Calculated properties

CaRu2GeC [Cmcm], (112) surface, ending in Ru over Ge by DFT (r2SCAN) => surface relaxation Δz of the outer Ru atoms (relative to the slab center, outward positive) -0.12 Å
ScBiO3 (001) [C2/m, monoclinic], outermost layer O, subsurface Bi by DFT (r2SCAN) => surface relaxation Δz of the outer O atoms (relative to the slab center, outward positive) -0.08 Å
SnAgF5 (110) [C2/c, monoclinic], outermost layer Ag, subsurface F by DFT (r2SCAN) => surface relaxation Δz of the outer Ag atoms (relative to the slab center, outward positive) -1.40 Å
Ti2CaO4 (100) [Cmcm, orthorhombic], outermost layer Ti2CaO4, subsurface Ti2CaO4 by r2SCAN+U => surface relaxation Δz of the outer Ti atoms (relative to the slab center, outward positive) -0.21 Å, surface relaxation Δz of the outer Ca atoms (relative to the slab center, outward positive) 0.02 Å
WYN3 (11-1) [C2/c, monoclinic], outermost layer W, subsurface YN by DFT (r2SCAN) => surface relaxation Δz of the outer W atoms (relative to the slab center, outward positive) 0.22 Å
ZrSe3 [P21/m], (10-1) surface, ending in half a plane of Se over Zr, half a plane of Se and Se by r2SCAN+rVV10 => surface relaxation Δz of the outer Se atoms (relative to the slab center, outward positive) -0.03 Å
ScSe5 [Cmcm], (010) surface, ending in 2 Se over ScSe by r2SCAN+rVV10 => surface relaxation Δz of the outer Se atoms (relative to the slab center, outward positive) 0.03 Å
RbSmC2O6 (110) [C2/c, monoclinic], outermost layer O, subsurface Rb by DFT (r2SCAN) => surface relaxation Δz of the outer O atoms (relative to the slab center, outward positive) -0.09 Å
Cu3CsS2 (0001) [P-3m1, trigonal], outermost layer half a layer of Cs, subsurface S by r2SCAN+rVV10 => surface relaxation Δz of the outer Cs atoms (relative to the slab center, outward positive) -0.42 Å
Y3Ge7 (110) [Cmmm, orthorhombic], outermost layer half a layer of Ge, subsurface Ge and Ge by DFT (r2SCAN) => surface relaxation Δz of the outer Ge atoms (relative to the slab center, outward positive) 0.07 Å
Ga4Co3Fe (110) [P4/mmm, tetragonal], outermost layer Ga4Co3Fe, subsurface Ga4Co3Fe by DFT (r2SCAN) => surface relaxation Δz of the outer Fe atoms (relative to the slab center, outward positive) -0.09 Å, surface relaxation Δz of the outer Co atoms (relative to the slab center, outward positive) 0.01 Å, surface relaxation Δz of the outer Ga atoms (relative to the slab center, outward positive) 0.13 Å
CoScC2 (100) [P4/nmm, tetragonal], outermost layer CoScC2, subsurface CoScC2 by DFT (r2SCAN) => surface relaxation Δz of the outer Sc atoms (relative to the slab center, outward positive) -0.14 Å, surface relaxation Δz of the outer Co atoms (relative to the slab center, outward positive) -0.03 Å
CoCs2O3 (001) [Cmce, orthorhombic], outermost layer half a layer of O, subsurface Co by r2SCAN+U => surface relaxation Δz of the outer O atoms (relative to the slab center, outward positive) -0.24 Å
Cd5HgO6 (131) [C2/m, monoclinic], outermost layer Cd5HgO6, subsurface Cd5HgO6 by DFT (r2SCAN) => surface relaxation Δz of the outer O atoms (relative to the slab center, outward positive) 0.03 Å, surface relaxation Δz of the outer Cd atoms (relative to the slab center, outward positive) -0.01 Å, surface relaxation Δz of the outer Hg atoms (relative to the slab center, outward positive) 0.17 Å
CaGe4O9 (100) [C2, monoclinic], outermost layer O, subsurface Ge (out of GeO), O (out of GeO) and O by DFT (r2SCAN) => surface relaxation Δz of the outer O atoms (relative to the slab center, outward positive) -0.73 Å
GaNiGe (100) [F-43m, cubic], outermost layer half a layer of Ni, subsurface GaGe by DFT (r2SCAN) => surface relaxation Δz of the outer Ni atoms (relative to the slab center, outward positive) -0.37 Å
Ba4Bi3O10 [I4/mmm], (105) surface, ending in half a plane of Ba2O over O by DFT (r2SCAN) => surface relaxation Δz of the outer O atoms (relative to the slab center, outward positive) -0.49 Å, surface relaxation Δz of the outer Ba atoms (relative to the slab center, outward positive) -0.41 Å
Ir2Mg5La (011) [Immm, orthorhombic], outermost layer half a layer of La, subsurface Mg by DFT (r2SCAN) => surface relaxation Δz of the outer La atoms (relative to the slab center, outward positive) -0.38 Å
V4Mg2O9 (10-1) [C2/c, monoclinic], outermost layer half a layer of O, subsurface half a layer of O and O by DFT (r2SCAN) => surface relaxation Δz of the outer O atoms (relative to the slab center, outward positive) -1.37 Å
FeNi2O4 (100) [Fd-3m, cubic], outermost layer half a layer of Fe, subsurface Ni2O4 by DFT (r2SCAN) => surface relaxation Δz of the outer Fe atoms (relative to the slab center, outward positive) -1.25 Å
Sc4SbS3 (10-10) [P63/mmc, hexagonal], outermost layer Sc2SbS2, subsurface Sc4S2 by DFT (r2SCAN) => surface relaxation Δz of the outer Sc atoms (relative to the slab center, outward positive) -0.41 Å, surface relaxation Δz of the outer Sb atoms (relative to the slab center, outward positive) 0.33 Å, surface relaxation Δz of the outer S atoms (relative to the slab center, outward positive) -0.01 Å
triclinic Mo2Ag2O7 (010), outermost layer 2 O, subsurface O by DFT (r2SCAN) => surface relaxation Δz of the outer O atoms (relative to the slab center, outward positive) -0.03 Å
ordered Ba0.25Sr0.5Ca0.25 (111) [Fm-3m, cubic], outermost layer half a layer of Ba, subsurface Sr by DFT (r2SCAN) => surface relaxation Δz of the outer Ba atoms (relative to the slab center, outward positive) -0.04 Å
MAX-phase AlTi2N (10-11), outermost layer half a layer of N, subsurface Al by DFT (r2SCAN) => surface relaxation Δz of the outer N atoms (relative to the slab center, outward positive) -0.18 Å